Simulation summary

PBEsol (partly with r2SCAN force constants) + T-matrix and Boltzmann transport predicts that Rh on C's site in C [Fd-3m] (charge +1, no free-carrier scattering, 1e20 defects/cm³) (remark: the same calculation in r2SCAN missed its lab check on dopants that give free carriers; from a small supercell, whose images affect the defect strongly) has an average rate of phonon scattering by defects at 4 THz of 8.9 ns⁻¹, an average rate of phonon scattering by defects at 6 THz of 1100 ns⁻¹, an average rate of phonon scattering by defects at 8 THz of 76 ns⁻¹, an average rate of phonon scattering by defects at 12 THz of 43 ns⁻¹, an average rate of phonon scattering by defects at 16 THz of 97 ns⁻¹ and an average rate of phonon scattering by defects at 24 THz of 100 ns⁻¹.
HSE06 (partly with r2SCAN force constants) + T-matrix and Boltzmann transport predicts that a Sn substitutional on As (Sn_{As}) in zinc-blende gallium arsenide (1E20 defects/cc, defect charge -1, free-carrier scattering off) (remark: the same calculation in r2SCAN missed its lab check on dopants that give free carriers; the defect's scattering is probably a little low) has an average rate of phonon scattering by defects at 0.5 THz of 0.011 ns⁻¹, an average rate of phonon scattering by defects at 1 THz of 0.25 ns⁻¹, an average rate of phonon scattering by defects at 1.5 THz of 3.1 ns⁻¹, an average rate of phonon scattering by defects at 2 THz of 59 ns⁻¹, an average rate of phonon scattering by defects at 3 THz of 36 ns⁻¹ and an average rate of phonon scattering by defects at 4 THz of 2.2 ns⁻¹.
PBEsol (partly with r2SCAN force constants) + T-matrix and Boltzmann transport predicts that a Fe substitutional on Si (Fe_{Si}) in beta-silicon carbide (defect conc. 1E20/cm3, q = -1, 5 unpaired e⁻, excl. free-carrier scattering) (remark: the same calculation in r2SCAN missed its lab check on dopants that give free carriers; the defect's scattering is probably a little low; leaves out scattering by the defect's spin or reorientation) has an average rate of phonon scattering by defects at 2 THz of 0.17 ns⁻¹, an average rate of phonon scattering by defects at 3 THz of 1.2 ns⁻¹, an average rate of phonon scattering by defects at 4 THz of 6.6 ns⁻¹, an average rate of phonon scattering by defects at 6 THz of 230 ns⁻¹, an average rate of phonon scattering by defects at 8 THz of 100 ns⁻¹ and an average rate of phonon scattering by defects at 12 THz of 89 ns⁻¹.
r2SCAN + T-matrix and Boltzmann transport predicts that an Y substitutional on Ga (Y_{Ga}) in β-gallium(III) oxide [C2/m] (1 × 10²⁰ charge-neutral defects per cm³ on octahedral gallium sites) (remark: this method missed its lab check; the longest shear waves are probably too slow) has an average rate of phonon scattering by defects at 1 THz of 0.34 ns⁻¹.
HSE06 (partly with r2SCAN force constants) + T-matrix and Boltzmann transport gives a La substitutional on Al (La_{Al}) in alpha-aluminum oxide [R-3c] (neutral, La relaxed off-center, defect concentration 1 × 10²⁰ cm⁻³) (remark: the same calculation in r2SCAN missed its lab check) an average rate of phonon scattering by defects at 2 THz of 2.9 ns⁻¹, an average rate of phonon scattering by defects at 3 THz of 51 ns⁻¹, an average rate of phonon scattering by defects at 4 THz of 340 ns⁻¹, an average rate of phonon scattering by defects at 6 THz of 140 ns⁻¹, an average rate of phonon scattering by defects at 8 THz of 160 ns⁻¹ and an average rate of phonon scattering by defects at 12 THz of 230 ns⁻¹.